DFT results

We ran DFT-r2SCAN on orthorhombic InNbTeO5(TeO3) (Pca2_1, orthorhombic) and found that its ΔE_f is -1.79 eV atom⁻¹.